Simulation summary

*Mo(CH2CHCHCH2) → *Mo + *CH2CHCHCH2 on Mo(110); rev-vdW-DF2; d_TS(Mo-C), breaking bond: 2.94 angstrom; magnitude of the TS imaginary frequency with the slab atoms held fixed: 120 cm-1; net adsorbate charge at the transition state from Bader analysis: -0.98 e; zero-point energy correction to the forward activation energy: 0.02 eV